We ran PET-MAD-S 1.6 (machine-learned potential) on ZnPd₂MgSr in No. 119 and found that its formation energy is -0.61 eV/atom.

We ran DFT-LDA on CdAg₂SiSeTe₃ in No. 8 and found that its formation energy is -0.14 eV/atom.

When Sr2TlInBr6 in R3 is calculated with MACE-MPA-0 (machine-learned potential), the formation energy is -1.74 eV/atom.

When AgCuTi₄Zr₂N₂ in No. 139 is calculated with vdW-DF3-opt2, the formation energy is -0.87 eV/atom.

When AlGaIn₂Sb₂As₂ in No. 1 is calculated with r²SCAN, the formation energy is -0.34 eV/atom.

When Pt₈W in No. 139 is calculated with DFT-LDA, the formation energy is -0.22 eV/atom.

When Al₄Cu₂RuIr in No. 35 is calculated with GGA-PBEsol, the formation energy is -0.59 eV/atom.

We ran PET-OMat-S+D3(BJ) (machine-learned potential) on VMg₂I₆ in No. 162 and found that its formation energy is -1.16 eV/atom.